DFT results

According to r2SCAN+U, gamma-LiV2O5 has an effective mass of electrons of 18.00 m_0.

At the r2SCAN+U level, Mn5V4O12 [C2/c] shows a volume per atom of 11 Å³/atom.

At the r2SCAN+rVV10 level, monoclinic Cs2Ce2USe6 [C2/m] shows a magnitude of ms(Ce) with SOC of 1.00 μB and a magnitude of ms(U) with SOC of 1.86 μB.

At the DFT (r2SCAN) level, orthorhombic ScGe [Cmcm] (remark: metallic, and in good metals electrons carry most of the heat) shows a Pugh ratio (K/G) of 1.50, a vl of 5.93 km/s, a transverse sound velocity of 3.52 km/s, an average sound velocity of 3.90 km/s, a Debye temperature of 434 K and a minimum lattice contribution to the thermal conductivity of 1.0 W/mK.

According to DFT (r2SCAN), orthorhombic Ni5AlB2 [Immm] has a Ni–B nearest-neighbor distance of 2.00 Å and a Ni–Al nearest-neighbor distance of 2.52 Å.

According to DFT (r2SCAN), monoclinic Pd5Si [C2/m] has an average interband ε₂ between 800 and 2500 nm of 49.

At the DFT (r2SCAN) level, monoclinic Y4O(NO3)(OH)9 [P21] shows a mean Bader charge on nitrogen atoms of 0.90 e, a mean Bader charge on hydrogen atoms of 0.59 e, a mean Bader charge on yttrium atoms of 2.29 e and a mean Bader charge on oxygen atoms of -1.18 e.

At the DFT (r2SCAN) level, monoclinic Sc6CSe3S2 [C2/m] shows an average interband ε₂ between 800 and 2500 nm of 10.

At the DFT (r2SCAN) level, monoclinic CrV2Te4 [C2/m] shows a mean Bader charge on chromium atoms of 0.97 e, a mean Bader charge on vanadium atoms of 1.13 e and a mean Bader charge on tellurium atoms of -0.81 e.

At the r2SCAN+U level, monoclinic Na3NiIn2O6 [C2/m] shows an E_hull of 41 meV/atom and a calculated density of 5.43 g/cm³.

According to DFT (r2SCAN), ScHf2Pt2 [P4/mbm] has a 3d-projected electron count per Sc site in the occupied bands of 1.7, a Sc 3d-band center vs. EF (occupied states) of -1.62 eV, a 5d-projected electron count per Hf site in the occupied bands of 3.0, a Hf 5d-band center vs. EF (occupied states) of -2.61 eV, a 5d-projected electron count per Pt site in the occupied bands of 8.8 and a Pt 5d-band center vs. EF (occupied states) of -4.09 eV.

According to r2SCAN+rVV10, orthorhombic CaLa2Se3 [Immm] has a Ca–Se nearest-neighbor distance of 2.94 Å and a La–Se nearest-neighbor distance of 3.02 Å.

At the r2SCAN+rVV10 level, monoclinic C3H8NaO6P [P21/c] shows an elastic constant C46 of -0.1 GPa.

According to DFT (r2SCAN), triclinic K2Ca3Si3O10 [P-1] has an effective mass of electrons of 0.53 m_0.

At the DFT (r2SCAN) level, Ti2Mo5 [R-3m] shows a smallest molybdenum–molybdenum separation d_min of 2.66 Å and a Ti–Mo nearest-neighbor distance of 2.70 Å.

According to r2SCAN shifted to the HSE06 gap, cubic Li6O(AsO4)Br [F-43m] has a n(0) of 1.69, an electronic part of the relative permittivity (εel) of 2.84, a n at 589 nm of 1.71, an Abbe number (νd) of 49, an E_onset (direct absorption, α = 1/μm) of 5.67 eV and a calculated blueshift of the absorption onset from the bandgap of 0.03 eV.